First-principles data

r2SCAN meta-GGA predicts that Li2Cd2Ag [P4/m] (1 + 1 superlattice) has an E_form of -0.21 eV atom⁻¹.
DFT (PBEsol) gives GaZnNi2Pd2Hf2 [No. 115] (superlattice with 1/1 periodicity) a density of states within about 0.4 eV of the Fermi energy of 0.603 states/eV per atom.